Simulation summary

| Crystal | System | Method | Remark | Thermodynamic transition level ε(0/-1) relative to the valence band maximum of amorphous InGa$_3$Zn$_2$O$_8$ [eV] | Thermodynamic transition level ε(-1/-2) relative to the valence band maximum of amorphous InGa$_3$Zn$_2$O$_8$ [eV] |
|---|---|---|---|---|---|
| interstitial O near the interface of amorphous HfO2 on amorphous InGa3Zn2O8 | 0.1 Å into the amorphous HfO2 from interface 2, bonded to 1 In + 2 O at charge +2, bonded to 2 Ga + 1 In + 1 Zn at charge -2 | TASK | one site in one model; a metastable level in HSE06; the glass itself may hold the carrier; the defect moves or rebonds away from this site; the same calculation in HSE06 missed its lab check | 2.02 | 0.83 |